Calculated properties

According to HSE06 ΔSCF, a Zn atom (bonded to 4 O at 1.94 to 2.05 Å; 2.9 Å from the defect's centre; 0.3 Å into the amorphous InGaZnO4 from the interface) at C on O's site with added H (charge +7; 2.8 Å into the amorphous InGaZnO4 from the interface) in a stack of amorphous Al₂O₃ on an amorphous InGaZnO₄ substrate (remark: atoms' shifts narrowly missed their lab check; one small model of the interface; includes a wider rearrangement of the stack; an unsure alignment; atoms move off their sites) has a defect-induced shift in the Zn 2p binding energy of the same atom of 2.46 eV.
At the r2SCAN-D4//ωB97X-D3(BJ) level, the protolytic ligand substitution of RhCl₃(g) with (CH₃)₃CNH₂(g) that produces Rh((CH₃)₃CNH)Cl₂(g) and releases HCl(g) (remark: the same calculation in ωB97M-V missed its lab check on activation energies; a ground state's spin is unsure) shows an enthalpic barrier at 298 K from infinitely separated reactants along the triplet reaction path of -33.3 kJ mol⁻¹.
According to PBEsol ΔSCF on r2SCAN geometries, Sn_Ga–Vac_As in zincblende GaAs (space group F4̄3m, No. 216) (charge 0, atom: Ga with 3 As at 2.48 to 2.70 Å and 1 Ga at 2.78 Å, 2.0 Å from the defect) (remark: such values missed their lab check, which had only other elements; one k-point can split like atoms by about 0.3 eV) has a change in gallium 2p binding energy from its perfect-crystal value of -0.24 eV.
According to RPBE at r2SCAN's lattice, Zr_La–Oᵢ in hexagonal La₂O₃ (charge +1, at a 6-fold site of O, C1 symmetry, local vibrational mode: the only one found about its light atoms, mainly a stretch of O-O) (remark: its lab check passed, but had no case like this) has a harmonic wavenumber ν̃ of 870 cm-1.
According to r²SCAN, the (011) surface of TiSi (space group Pnma) (FeB-type structure, axes b < c < a, 17.6 Å slab, relaxed in the 1×1 cell, cut between atomic planes 0.62 Å apart, with Si outermost on both sides, for the Si atom 2.29 Å below the outermost atom) (remark: r2SCAN probably overstates the clean faces' magnetism) has a z − z_bulk (z along the outward surface normal) of -0.02 Å, a displacement parallel to the surface from the ideal bulk site of 0.03 Å, a partial charge from Bader analysis of -1.35 e, a d_min(Si-Si) of 2.336 Å and a magnetic moment on the atom of 0.00 Bohr magnetons.
According to r2SCAN molecular dynamics, one impact of a neutral 25 eV H atom on amorphous SiO₂ with fluorine, reconstructed (normally incident, aimed 0.56 Å from F at depth 1.4 Å and 0.92 Å from Si at depth 2.3 Å, substrate temperature 0 K, depths relative to the highest substrate atom, negative above it) (remark: one trajectory, not a mean; a learned potential made the glass) has an instantaneous penetration depth of the projectile at 0.1 fs of -1.40 Å, an instantaneous penetration depth of the projectile at 1 fs of -0.77 Å, an instantaneous penetration depth of the projectile at 2 fs of -0.15 Å, an instantaneous penetration depth of the projectile at 2.9 fs of 0.48 Å, an instantaneous penetration depth of the projectile at 3.9 fs of 1.10 Å and an instantaneous penetration depth of the projectile at 5.1 fs of 1.61 Å.
According to PBEsol on HSE06 geometries, La_Al–Vac_O in alpha-Al₂O₃ (charge +1, spin 1/2, about C1 symmetry, nucleus: O with 4 Al at 1.81 to 1.98 Å, 1.81 Å from the atom with the most spin) has an isotropic hyperfine parameter a for ¹⁷O of -18.6 MHz, an anisotropic part b of the ¹⁷O hyperfine interaction (A∥ = a_iso + 2b) of -3.37 MHz, an electric quadrupole interaction constant eQV_zz/h of O-17 of 2.27 MHz and a spin density integrated over the atom's Voronoi cell of 0.026 electrons.
At the r2SCAN+rVV10 level, SiH₃Cl on clean monoclinic HfO₂(1̄11) (molecular adsorbate, areal density 0.76 nm⁻²) (remark: not checked against measurements; partly dissociated, with a bond stretched by over 18%; at best metastable, as a reacted form is lower in r2SCAN+rVV10) shows an E_ads (negative for stable adsorption) of -1.75 eV.
According to r2SCAN+rVV10, the removal of one surface atom as NbH(g) on bare NbN(100) following hydrogen adsorption, 1.3 × 10¹⁴ cm⁻² H added (A = 0.78 nm² per surface cell) (remark: not checked against measurements; an upper bound) has an energy of removal at the most favourable site found, using surface ligands where any are needed of 8.32 eV.
At the PBEsol on rescaled r2SCAN geometries level, NbSi₂ (space group P6₂22, No. 180) (remark: not checked against measurements) shows an area-normalised bulk conductance in the ballistic limit ([112̄3̄] direction, 300 K) of 0.377 ×10¹⁵ S/m².
At the DD-r2SCAN level, Ca on Zr's site next to interstitial H in monoclinic ZrO2 (space group P21/c) (in its lowest form at each charge) (remark: the pair may not be bound; not checked against measurements) shows a relaxation volume for q = -3, E_F at the VBM of 14.4 Å³, a relaxation volume in charge state -3 with the Fermi level at the conduction band minimum of 13.5 Å³, a gradient of formation energy against tensile biaxial strain, (001) plane, charge -3, p-type limit (E_F at VBM) of -251 meV/% and a formation energy change per unit tensile strain under [100] uniaxial stress, q = -3, E_F at the valence band maximum of -191 meV/%.
According to rev-vdW-DF2, adsorbed NH₂N on Rh(100) has a net adsorbate charge (Bader partitioning of the electron density) of -0.41 e, a ΔΦ_ads at an area of 1.16 nm² per adsorbate of -0.53 eV and a highest harmonic vibrational frequency of the adsorbate of 3446 cm-1.
At the r²SCAN level, vanadium at the silicon position adjacent to a carbon vacancy defect in 4H-SiC (space group P6₃mc, No. 186) (on the hexagonal site of C and the quasi-cubic site of Si, magnetic moment 0 μB at charge -1 and 1 μB at charge -2, metastable configuration at charge -1) (remark: may be a broken-symmetry spin state; this method missed its lab check) shows a (1−/2−) defect level above the top of the valence band of 1.93 eV and a (1−/2−) defect level below the bottom of the conduction band of 0.68 eV.
According to PBE0-D3(BJ)//ωB97X-D3(BJ), the product complex of the gas-phase abstraction Cu(iPr-amd) + O → Cu(CH3CH(CH2)NC(CH3)NCH(CH3)CH3) + OH (triplet; iPr-amd: N,N'-diisopropylacetamidinate) (remark: not checked against measurements) has a relative enthalpy ΔH at 298 K (isolated reactants taken as zero) of -302.0 kJ mol⁻¹.
According to r2SCAN+rVV10, a gain peak (mostly the Si-H stretch of SiH bonded to three Si) in the infrared difference spectrum (after less before, reacting groups only, field normal to the surface, 20 cm-1 line width) of the step Si-H* + Hf(NEtMe)4 → Si-Hf(NEtMe)3* + HNEtMe on Si(100)-(2×1)-H phase with all dimers doubly occupied as H–Si–Si–H (A_cell = 1.2 nm²) (remark: the product may have lower forms) has a band position (harmonic approximation) of 2133 cm-1.
At the r²SCAN level, Hᵢ in Ta (space group P4₂/mnm, No. 136) (other low-energy H position, CN = 4 (Ta), 1.93 Å to the nearest regular Ta lattice site) shows a H vibrational energy ħω (lowest of three modes, frozen host lattice) of 113 meV, a H LVM energy (middle of 3 modes, fixed host) of 150 meV and a highest vibrational mode energy ħω of H (host atoms fixed) of 157 meV.